DFT results

Crystal  Symmetry  Case  Theory  Remark  Energy of substitution [eV]
Nb₆RuIn  Pm3̄  Au incorporated on the Ru sublattice (Au_Ru), substituted fraction x = 1/4  vdW-DF-cx  doubtful: it includes the strain energy of another functional's geometry  0.4